BaSrNb$_2$O$_6$ (space group #225), under an applied pressure of 7.5 GPa / hybrid DFT (HSE06) / lowest optical phonon at the zone centre (negative if imaginary) 94.12 cm⁻¹